Bi_6 cluster on the bare buckled-dimer Ge(100) surface in its p(2×2) cell, unreacted with the surface; rev-vdW-DF2 (remark: the same calculation in r2SCAN+rVV10 missed its lab check; may include a change of the surface itself); flat-lying to heaped or upright conversion energy: 0.41 eV
ferroelectric orthorhombic HfO$_2$, Zr replacing Hf paired with Zr replacing Hf, charge -1, spin 1/2, about C1 symmetry, nucleus: Zr with 7 O at 2.08 to 2.40 Å, part of the defect, 3.23 Å from the atom with the most spin; DD-PBE0 on HSE06 geometries (remark: the electron may be partly the host's own); net spin within the atom's Voronoi cell: 0.285 electrons
β-Si$_3$N$_4$(10-10) with 4.5 NH$_2$/nm² and 4.5 NH/nm², band of the symmetric N-H stretch of hydrogen-bonded NH2 bonded to Si (4 modes per cell) at the reacting site before the step N-H* + Hf(NMe2)4 → N-Hf(NMe2)3* + HNMe2, computational cell 1.3 nm² in area; PBEsol (remark: such values missed their lab check in r2SCAN+rVV10); mean harmonic wavenumber weighted by IR intensity: 3264 cm⁻¹
CuAu-type InGaAs$_2$, Te replacing As paired with Zn replacing Ga, ordered alloy, lowest-energy configuration for each charge state; DD-r2SCAN (remark: not checked against measurements); defect relaxation volume for q = 0: 12.0 Å^3; formation energy sensitivity to equibiaxial tensile strain in the (001) plane for the defect with charge 0, ∂E$_{form}$/∂ε: -59 meV/%; min ∂E$_{form}$/∂ε for uniaxial stress along tetragonal [100], tension positive, minimum taken over orientations, charge state q = 0: -35 meV/%; maximum strain derivative of the defect formation energy over orientations, uniaxial tension along [100] of the tetragonal cell, charge state 0: -23 meV/%
reaction EtCpH* → (EtCp)* + H* on Al-terminated Ni2Al3(10-11), EtCpH: 1-ethylcyclopentadiene; rev-vdW-DF2; transition-state C–H bond length for the bond being broken: 1.67 Å; magnitude of the imaginary frequency at the transition state in the rigid-slab approximation: 654 cm⁻¹; net Bader charge on the adsorbate in the activated complex: -1.50 e; E$_{ZPE}$(TS) − E$_{ZPE}$(IS): -0.15 eV
HfZrO$_4$ (Pc), C replacing O paired with Ti replacing Hf, polar orthorhombic phase, Hf and Zr in alternate (001) planes, charge +1, spin 1/2, on the O site with 2 Hf and 1 Zr at a mean 2.11 Å, about C1 symmetry, nucleus: O with 2 Zr at 2.00 to 2.08 Å and 1 Ti at 2.33 Å, 2.64 Å from the atom with the most spin; DD-PBE0 on HSE06 geometries (remark: this charge is never the stable one; the sign means little, as η is near 1); ¹⁷O quadrupolar coupling constant C$_Q$: -1.49 MHz
Pd substituting for one Si atom at a depth of 2.1 Å in Sc-terminated ScSi(010), setting with b > a > c; BEEF-vdW on rescaled rev-vdW-DF2 geometries (remark: the same calculation in rev-vdW-DF2 missed its lab check on pure metals; reference state: run without spin, though it may be magnetic); segregation energy relative to the equivalent site 5.4 Å below the surface (negative if this site is favored): -0.16 eV
Ge–Si bond-breaking reaction in the etching of SiGe by aqueous HF$_2$⁻ with NH$_4$⁺, modeled by the GeH$_2$(OH)-SiH$_3$ cluster, 3 additional explicit water molecules, 1 M preassociated etchant, alternative associative pathway, not the lowest path found; LC-ωPBE-D3(BJ)/SMD//B3LYP-D4 (remark: this method missed its lab check; rough, as a constrained structure stands in for a saddle; ωB97M-V's barriers for Ge and SiGe are far above those from measured etch rates); maximum Gibbs energy rise from the reactants or any minimum to a later transition state at 25 °C: 162.3 kJ mol⁻¹
H diffusion along the coincidence interface of Ru(0001) with O-terminated α-quartz SiO2(0001), lattices matched 13:4 by surface cells, in-plane rotation 13.9°, SiO$_2$ lattice strained to fit by -0.9% and -0.9%; r²SCAN (remark: this method missed its lab check; an idealized interface; metastable, as the host can rebuild around the defect; some host atoms leave their sites in the lowest form; includes a shift of the silica, which depends on the coverage); E$_{segr}$ vs the solute in its ground-state site in bulk Ru (<0 = bound): -1.33 eV
InAlP2 (P-4m2) with Sn on 12.5% of the Al sites (1.4×10²¹ cm⁻³), ordered alloy, periodic array of neutral dopants, at the undoped r2SCAN lattice, no spin-orbit coupling; TASK on r2SCAN geometries (remark: not checked against measurements; its carriers are neither clearly free nor bound); magnetic moment per dopant atom: 0.99 Bohr magnetons; local magnetic moment of Sn: 0.17 Bohr magnetons; magnetic moment on the atoms neighboring Sn: 0.36 Bohr magnetons
an extra B atom in amorphous W2N, in one cell, at the highest saddle of the easiest endless path, with nearby atoms W 1.99, W 2.09, W 2.16, W 2.21 Å away, without zero-point energy; PBEsol on rescaled r2SCAN geometries (remark: not checked against measurements; the glass itself settled at a site, which makes this unsure; a most stable site has a host atom moved to another place, and a lower one may have been missed; for H in metallic glasses such barriers are mostly above the measured ones; a learned potential made the glass); diffusion barrier: 3.36 eV
the reaction Al(CH3)2Cl* → Al(CH3)2* + Cl* on Al/Ir-terminated IrAl(110) precovered with 7.8 CH3 per nm², 1.02 nm² cell; r2SCAN+rVV10//rev-vdW-DF2 (remark: the same calculation in rev-vdW-DF2 missed its lab check on clean surfaces' barriers; the surface itself rearranges; the layer rearranges into a higher form than its reference, and a lower one may exist; it binds differently on the clean surface; the clean surface's value is doubtful); E$_{TS}$(covered) − E$_{TS}$(clean), both relative to the gas phase: 3.37 eV
the reaction Co(Me-amd)2* → Co(CH3NC(CH2)NCH3)(Me-amd)* + H* on Si-terminated CoSi2(111) precovered with 6.1 I per nm², 1.49 nm² cell, Me-amd: N,N'-dimethylacetamidinate; rev-vdW-DF2 (remark: this method missed its lab check on clean surfaces' barriers; the surface itself rearranges; the search may have missed a lower arrangement of the layer; it binds differently on the clean surface); E$_{TS}$(covered) − E$_{TS}$(clean), both relative to the gas phase: 4.31 eV
amorphous gallium-zinc oxide (2:1 Ga:Zn), Ga atom (with a share of the trapped electrons; neighbours O at 1.94, 1.97 and 2.06 Å; nearest metal Zn at 2.44 Å; 3.0 Å from the defect) at interstitial H (charge -1; as a hydroxyl; nearest metals Ga at 2.4 Å, Zn at 2.7 Å, Ga at 2.7 Å, Ga at 3.0 Å and Zn at 3.1 Å); r²SCAN (remark: not checked against measurements; a learned potential made the glass; metals trap two of the electrons; without the cell's charged background, about 0.2 eV higher per unit of positive charge; with the core hole its sign may differ); Ga 1s binding energy shift in the initial-state approximation, relative to the Ga mean in the pristine film: -0.01 eV; initial-state contribution to the Ga 1s binding energy shift, referenced to the same atom with no defect present: -0.14 eV
pristine Co(0001), surface Co atom (bonded to H and 9 Co, and to P of the adsorbate; 0.1 Å above the adsorbate-free surface's top heavy atom) beside intact adsorbed PH3, surface coverage 1.19 nm⁻²; r2SCAN+rVV10 (remark: at best metastable, as a reacted form is lower); cobalt–hydrogen bond length: 1.60 Å; shortest Co–Co bond length: 2.43 Å; maximum Co–Co bond length: 2.55 Å; Co–P(ads) bond length: 2.20 Å
zinc-blende GaAs (F-43m), Ga antisite on the As site paired with Zn replacing Ga, charge 0, spin 1/2, about Cs symmetry, nucleus: As with 4 Ga at 2.45 to 2.46 Å, 8.03 Å from the atom with the most spin, mean of 2 alike; DD-PBE0 on HSE06 geometries (remark: probably depends on the cell's size); net spin within the atom's Voronoi cell: 0.022 electrons
tetragonal (P42/nmc) phase of HfO$_2$ doped with Y on 12.5% of cation sites, with 3.12% of the O sites vacant for charge compensation, coherent with the (001) plane of the polar phase at 0% biaxial strain, in its own most stable orientation, one SQS supercell (Hf$_{28}$Y$_4$O$_{62}$); LDA (remark: the same calculation in r2SCAN+rVV10 missed its lab check; the tetragonal cell is distorted, and is tetragonal only on average); ΔE relative to the polar Pca2_1 film: -0.9 meV per formula unit
gas-phase ligand-exchange intermediate (reactants NiCl$_2$ + AlI$_3$, products NiClI + AlClI$_2$), triplet, both the breaking and the forming bonds present; ωB97M-V//ωB97X-D3(BJ) (ωB97X-V for some structures) (remark: not checked against measurements); relative enthalpy at 298 K (vs. separated reactants): -169.6 kJ mol⁻¹
3C-GaP, Si replacing P, charge 0, spin 1/2, about Cs symmetry, nucleus: P with 4 Ga at 2.34 to 2.37 Å, 3.91 Å from the atom with the most spin; r2SCAN on HSE06 geometries (remark: probably depends on the cell's size; sensitive to the k-mesh; the isotropic part lacks core polarization); ³¹P isotropic hyperfine interaction a$_{iso}$: 12.3 MHz; anisotropic part of the ³¹P hyperfine tensor, (A∥ − a$_{iso}$)/2: 10.4 MHz
amorphous In-Ga-Zn-O (In:Ga:Zn = 1:2:1), O atom (bonded to 2 Ga and 1 Zn; 2.94 Å from the defect) at an O vacancy (charge +2; the missing O was bonded to 2 In, 1 Ga and 1 Zn; nearest metals In at 2.3 Å, In at 2.5 Å, Ga at 2.5 Å, Zn at 2.5 Å and In at 3.3 Å); LAK on r2SCAN geometries (remark: such values missed their lab check; a learned potential made the glass); ¹⁷O C_Q: 5.94 MHz
reaction Co(acac)2* → Co(acac)* + acac* on Al/Co-terminated CoAl(110), acac: acetylacetonate; r2SCAN+rVV10//rev-vdW-DF2 (remark: the same calculation in rev-vdW-DF2 missed its lab check; the energy of spin polarization is rev-vdW-DF2's; the program warned about an electronic state; may be bound too weakly, as this method favours another spin; the slab's lower magnetic state isn't used); activation barrier relative to the adsorbed reactant: 1.67 eV
thermal Ir ALD on Ir(100) (Ir(hfac)(CO)$_2$/purge/H$_2$/purge), doses: 10 Pa for 2 s then 100 Pa for 10 s, with 5 s purges, hfac: hexafluoroacetylacetonate; a mean-field microkinetic model on optB88-vdW//rev-vdW-DF2 (worse than guessing on published processes) (remark: this model missed its lab check; the model has no sink for the precursor's carbon, so any that stays limits growth; no growth of Ir, with solid C favoured; that may be false, as this functional puts deposition too far uphill); net areal density of Ir atoms added per cycle at 100 °C: 0.00 atoms/nm²
cassiterite (SnO$_2$), Fe interstitial defect, net charge: +2, number of unpaired electrons: 4; PBEsol; on-site force constant of Fe along the softest direction: 5.9 eV/Å²; middle eigenvalue of the on-site force-constant matrix of Fe: 10.0 eV/Å²; on-site IFC of Fe (stiffest axis): 27.9 eV/Å²
alpha-Al$_2$O$_3$, N replacing O paired with Zn replacing Al, lowest-energy configuration for each charge state; HSE06 (remark: the pair may not be bound; not checked against measurements); lowest eigenvalue of the elastic dipole tensor in charge state -2, with the Fermi level at the VBM (positive for lattice expansion): 4.2 eV; elastic dipole tensor, middle principal component, q = -2, E$_F$ at VBM, positive if the defect expands the lattice: 22.5 eV; largest principal elastic dipole component, q = -2, Fermi level referenced to and set at the VBM (positive sign for lattice dilation): 24.0 eV